Calculated properties

According to B2GP-PLYP-D3(BJ)//ωB97X-D3(BJ), the gas-phase ion-pair formation e⁻ + GeH2(iBu) → GeH(iBu)⁺ + H⁻ + e⁻ (remark: not checked against measurements) has a thermodynamic threshold energy at 0 K of 9.67 eV.

At the r2SCAN+SOC level, YPt2Si2 (P4/nmm) (r2SCAN structure) shows an average Fermi velocity of 5.75 ×10⁵ m/s.

According to RPBE//r2SCAN+rVV10, the reaction GeH4(g) + H* → GeH3* + H2(g) (exchange with a surface group; the molecule's Ge atom gives one of its own H atoms to the leaving group, and takes the surface's) at a surface Si atom on strained Si0.5Ge0.5(001)-(2×1):H, lattice-matched in plane to Si (strain −2.0%) (in-plane supercell area 2.36 nm²) (remark: not checked against measurements; a lower path may exist; one random arrangement of the alloy) has a ΔE‡ (from the adsorbed state) of 1.98 eV, a saddle-point energy relative to the separated reactants of 2.15 eV, an activation energy of the reverse reaction starting from the adsorbed products of 2.16 eV and an overall barrier height, largest energy difference between any state and a later, higher one, counting desorption of 2.15 eV.

According to HSE06 on r2SCAN geometries, an O atom (bonded to 1 In, 1 Ga and 1 Zn at 1.92 to 2.10 Å) in amorphous In-Ga-Zn oxide (In:Ga:Zn = 2:1:3) (defect-free, quenched sample 1) (remark: such values missed their lab check; a learned potential made the glass) has an oxygen-17 quadrupolar coupling C_Q of -3.62 MHz.

According to HSE06-D3(BJ)//r2SCAN+rVV10, the etch step (*Si)GeCl3 + *Si-Cl → *Si-*Si + GeCl4(g), where the two that stay were already bonded before the step (GeCl4 leaving, with a neighbour's Cl; once the site has reacted with 2 Cl2; Ge in place of the reacting Si atom) on Si(100)-(2×1):Cl with one Cl on each dimer atom (1.18 nm² slab cell) (remark: not checked against measurements; includes the strain of a crowded layer) has a ΔEr to the separated products at the best site found of -0.05 eV and a reaction energy to the adsorbed products, before desorption of -0.27 eV.

At the r2SCAN level, an O atom (bonded to 4 Zn; 2.96 Å from the defect) at interstitial H (charge -1; as H on metal; nearest metals Zn at 1.7 Å, Zn at 1.8 Å, Zn at 2.5 Å, Zn at 2.6 Å and Zn at 3.0 Å) in In-Zn-O in the amorphous phase (In:Zn at. ratio 1:3) (remark: such values missed their lab check; a learned potential made the glass; usually not the lowest form at this charge; includes a lasting rearrangement of the glass) shows an oxygen-17 quadrupolar coupling C_Q of -3.73 MHz and a quadrupolar asymmetry of 0.21.

At the LAK on r2SCAN geometries level, an In atom (neighbours O at 2.15, 2.16, 2.20, 2.21, 2.26 and 2.35 Å; nearest metal Zn at 3.16 Å; 5.27 Å from the defect) at an O vacancy (charge +1; the missing O was bonded to 2 In and 2 Zn; nearest metals Zn at 1.9 Å, In at 2.1 Å, In at 2.4 Å, Ga at 3.0 Å and Zn at 3.4 Å) in amorphous InGaZnO4 (a-InGaZnO4) (remark: a learned potential made the glass; it may ionize in a larger cell; this form is never the stable one in HSE06) shows a s-orbital spin population in the atom's PAW sphere of 0.002 electrons, an atomic p spin population (PAW sphere) of 0.000 electrons and a local d spin magnetization in the PAW sphere of 0.000 electrons.

According to HSE06+D3(BJ)//r2SCAN+rVV10, a 4-atom Ag cluster on α-cristobalite SiO2(101) with 4.9 single silanols per nm² (lowest form found, unreacted with the surface) (remark: the same calculation in r2SCAN+rVV10 missed its lab check) has an energy gain per atom on clustering of isolated adatoms (positive if clustering is favourable) of 1.11 eV, a binding energy per atom relative to free atoms (positive = bound) of 1.41 eV and a fragmentation energy into adsorbed clusters of 2 and 2 atoms of 0.74 eV.

At the RPBE//rev-vdW-DF2 level, the surface step SiClOC(CH3)(CHC(CH3)(O))* → acac* + SiCl* on the Co/Si-terminated CoSi2(110) surface (acac: acetylacetonate) (remark: not checked against measurements) shows a ΔE_rxn (species adsorbed separately) of -0.36 eV.

At the HSE06 level, the F_O defect in a-In-Ga-Zn-O with a cation ratio of In:Ga:Zn = 1:4:1 (site: O, original coordination: 3 Ga (1.90, 1.90, 1.92 Å), Fermi level: CBM, reference states: ½F2 and ½O2) (remark: a learned potential made the glass; not checked against measurements; one site in one model; may include the glass's own relaxation; includes a lasting rearrangement of the glass) shows a defect formation energy, q = -1 of 0.37 eV.

According to harmonic transition-state theory on r2SCAN+rVV10//rev-vdW-DF2, the reaction SiF* → F* + Si* on Si/Ti-terminated Ti5Si3(0001) (remark: the same calculation in rev-vdW-DF2 missed its lab check on barriers; run without spin, with rev-vdW-DF2's change with spin added; the program warned about an electronic state) has a base-10 logarithm of the forward reaction rate constant in s⁻¹ at 200 °C of 9.8, a base-10 logarithm of the forward reaction rate constant in s⁻¹ at 300 °C of 10.3, a base-10 logarithm of the forward reaction rate constant in s⁻¹ at 400 °C of 10.6 and a log₁₀(k_−1/s⁻¹), reverse step, per site with θ = 1 for each reacting adsorbate, T = 300 °C of -0.7.

According to DLPNO-CCSD(T)/CBS//B3LYP-D4 plus ωB97M-V/SMD solvation with no outer waters, the complexation of aqueous NbO(OH)3(H2O)2 by C4H6O6 to form Nb(C4H4O6)(OH)3(H2O) plus 2 H2O (ligand, in any protonation state: L-tartrate) (remark: not checked against measurements, and ωB97M-V/SMD's mean absolute error on binding constants is 8.1 log units) has a log K value for the reaction at 25 °C of 3.5.